SrSn4Te5 (I4) by DFT-HSE06 -> calculated electronic band gap 0.95 eV
PbZn3Nd (I4mm, No. 107) by DFT-r2SCAN -> atomic volume 21.2 Å³/atom
AlGaLa2O6 (R-3, No. 148), temperature: 300 by Boltzmann equation in PET-MAD, on a structure that the potential relaxed and DFT didn't -> coherence fraction κC/κL at 300 K (MLIP, BTE) 10.76 %, four-phonon scattering fraction for heat-carrying phonons at 300 K (BTE, MLIP) 8.0 %, phonon MFP at 50% of cumulative κL at 300 K from the Boltzmann transport equation with an MLIP 5.8 nm, lattice contribution to the a-axis thermal conductivity at 300 K (MLFF + BTE) 4.59 W/mK, bb component of the lattice thermal conductivity tensor at 300 K (BTE with MLIP force constants) 4.59 W/mK, c-axis lattice thermal conductivity at 300 K from the Boltzmann transport equation with a machine-learned potential 5.59 W/mK
HfNb2C2 (Immm) by DFT-r2SCAN -> atomic volume 13.9 Å³/atom
Co3Fe10Si11 (P3, No. 143) by DFT-r2SCAN -> shear modulus of elasticity 129 GPa, modulus of elasticity in tension 324 GPa
TaBi3O7 (C222_1, No. 20) by DFT-HSE06 -> calculated minimum direct band gap 3.52 eV
trigonal Mg3As2, carriers: holes by a thermal average over PBEsol's bands (fitted to HSE06's, with spin-orbit coupling) -> hole transport effective mass m*σ from HSE06 bands 0.319 mₑ
NbHf5Ba5KO18 (Pmmm, No. 47) by DFT-r2SCAN -> density 7.72 g cm⁻³, E_compound − E_competing phases 1 meV per atom, cohesive energy 6.85 eV atom⁻¹